Computed values

Crystal; Space group; Case; Method; Remark; Result
WMoS3Se; Cm; sheet, 2 layers; LDA; -; directionally averaged hole effective mass (harmonic mean) 1.179 m_e
Hf3SSe5; R3, No. 146; -; r2SCAN+D3(BJ); -; directionally averaged hole effective mass (harmonic mean) 0.348 m_e
Mg2ZnAl2Si3N8; Pm, No. 6; -; r2SCAN; -; directionally averaged hole effective mass (harmonic mean) 0.992 m_e
Zn2SnSiN4; Pc, No. 7; -; PBE; -; directionally averaged hole effective mass (harmonic mean) 0.515 m_e
YScAl2N4; Pmmm, No. 47; -; PBEsol; -; directionally averaged hole effective mass (harmonic mean) 0.302 m_e
rhombohedral MoS2; -; sheet, 1-layer; r2SCAN+D3(BJ); doubtful; directionally averaged hole effective mass (harmonic mean) 2.842 m_e
Ga2Al3AsSb4; Imm2, No. 44; -; LDA; -; directionally averaged hole effective mass (harmonic mean) 0.076 m_e
GaScAl2O6; R3, No. 146; -; PBE; -; "directionally averaged hole effective mass (harmonic mean) 1.686 m_e; mixing enthalpy with respect to R3 GaAl3O6 and R3 GaSc3O6 34.74 meV atom⁻¹"
RbGeBrI2; Cm, No. 8; -; PBEsol; -; directionally averaged hole effective mass (harmonic mean) 0.044 m_e
Ba2SrTi3O9; P3m1, No. 156; -; PBEsol; -; directionally averaged hole effective mass (harmonic mean) 1.328 m_e
Hf3S5Se; R3; sheet, 3 layers; r2SCAN; -; directionally averaged hole effective mass (harmonic mean) 0.273 m_e
BiSbSTe2; Cm, No. 8; -; LAK; -; directionally averaged hole effective mass (harmonic mean) 0.489 m_e
Tl2O; R-3m; sheet, 1 layer; rev-vdW-DF2; -; directionally averaged hole effective mass (harmonic mean) 0.243 m_e
Y2Sc6AlInN10; Pm, No. 6; -; PBEsol; -; "directionally averaged hole effective mass (harmonic mean) 0.692 m_e; mixing enthalpy with respect to R3m YSc3InN5 and R3m YSc3AlN5 9.987 meV atom⁻¹"
In3GaSe3S; Pm, No. 6; -; LDA; -; directionally averaged hole effective mass (harmonic mean) 0.145 m_e
MgP2SnS6; C2; sheet, 2 layers; rev-vdW-DF2; doubtful; directionally averaged hole effective mass (harmonic mean) 0.848 m_e
WSSe; P-3m1, No. 164; sheet, 3-layer-thick film; rev-vdW-DF2; -; directionally averaged hole effective mass (harmonic mean) 0.781 m_e
ScGaInN3; Pm, No. 6; -; RPBE; doubtful; directionally averaged hole effective mass (harmonic mean) 0.644 m_e
AuBr; P4_2/ncm, No. 138; sheet, 2-layer-thick film; rev-vdW-DF2; doubtful; directionally averaged hole effective mass (harmonic mean) 0.408 m_e
Y2Lu2SO5; C2, No. 5; -; PBE; doubtful; directionally averaged hole effective mass (harmonic mean) 1.608 m_e
Bi3SbSe3Te3; Cm; -; r2SCAN+D3(BJ); -; "directionally averaged hole effective mass (harmonic mean) 0.138 m_e; mixing enthalpy with respect to C2/m Sb4Se3Te3 and C2/m Bi4Se3Te3 -1.260 meV atom⁻¹"
Na3LiBr3Cl; R3m; -; PBE; doubtful; directionally averaged hole effective mass (harmonic mean) 2.558 m_e
PbF4; I4/mmm, No. 139; sheet, 3-layer-thick film; PBE+D3(BJ); doubtful; directionally averaged hole effective mass (harmonic mean) 5.375 m_e
Hf3ZrO8; P2_1, No. 4; -; LDA; -; directionally averaged hole effective mass (harmonic mean) 3.568 m_e